DFT results

| Compound | Space group | Case | Functional | Remark | Result |
|---|---|---|---|---|---|
| trigonal HfTiCl<sub>6</sub> | P-31m, #162 | - | rev-vdW-DF2 | - | mean atomic volume 25 Å3/atom |
| orthorhombic AlGaS<sub>2</sub>Te | Pmm2, #25 | periodic 2/2 multilayer | PET-OMat-S (machine-learned potential) | - | mean atomic volume 27 Å3/atom |
| tetragonal CaRhSiN | P4/nmm, #129 | - | LDA | - | mean atomic volume 15 Å3/atom |
| tetragonal GdZn<sub>2</sub>Si<sub>2</sub> | I4/mmm, #139 | - | r2SCAN | doubtful: it includes the strain energy of another functional's geometry | E<sub>form</sub> -0.4 eV atom⁻¹ |
| CoPtCu | C2/m | - | MACE-MPA-0 (machine-learned potential) | - | mean atomic volume 13 Å3/atom |
| monoclinic Ca<sub>2</sub>Mn<sub>2</sub>SbAsH<sub>2</sub> | P2<sub>1</sub>/m, #11 | periodic 2/2 multilayer | PBEsol+DMFT | not the ground state | largest local d moment surviving at long times in the paramagnet 2.659 μB; largest instantaneous d-shell moment m<sub>inst</sub> 3.061 μB |
| tetragonal Zr<sub>4</sub>MnFe<sub>3</sub> | P4/mmm, #123 | - | MACE-MPA-0 (machine-learned potential) | - | shear modulus (VRH average) 56.85 GPa; isotropic Young's modulus in the Voigt–Reuss–Hill (VRH) scheme 148.4 GPa; elastic constant C<sub>11</sub> 238.9 GPa; elastic constant C<sub>12</sub> 71.80 GPa; elastic constant C<sub>13</sub> 70.98 GPa; elastic constant C<sub>33</sub> 237.9 GPa |
| tetragonal YScN<sub>2</sub> | P4/mmm, #123 | periodic 1/1 multilayer | r2SCAN | - | Θ<sub>D</sub> (elastic) 735.4 K |
| SiTe2 | Pa-3 | - | BEEF-vdW | - | E<sub>form</sub> 0.3 eV atom⁻¹ |
| monoclinic AgAlGaS<sub>3</sub>Br | Cm, #8 | periodic 1/1 multilayer | r2SCAN | - | mean atomic volume 24 Å3/atom |
| tetragonal Mn<sub>2</sub>AlGa | P4/mmm, #123 | - | HSE06 | - | calculated energy gap 0.0 eV |
| tetragonal Zn<sub>4</sub>SSe<sub>3</sub> | I-42m, #121 | - | r2SCAN | - | m<sub>e</sub>* 0.14 mₑ |
| orthorhombic LaNiSnSi | Cmcm, #63 | - | PBEsol | - | E<sub>form</sub> -0.8 eV atom⁻¹ |
| monoclinic PbSeS | P2/m, #10 | periodic 1/1 multilayer | r2SCANh | - | onset of the high-absorption region (α ≥ 10/μm) 1.617 eV; 589 nm reflectivity 27.37 %; n at 589 nm 3.015; extinction coefficient k at 589 nm 0.695; n at 193 nm 1.594; extinction coefficient k at 193 nm 1.901 |
| orthorhombic SrCaMgGa<sub>7</sub> | Pmm2, #25 | periodic 1/1 multilayer | r2SCAN | - | avg. distance from Ca to its 16 NNs 3.397 Å |
| hexagonal Al<sub>2</sub>SbAs | P-6m2, #187 | periodic 3/3 multilayer | r2SCAN | - | density of states N(E) averaged over approximately E<sub>F</sub> ± 0.4 eV 0.294 states/eV per atom |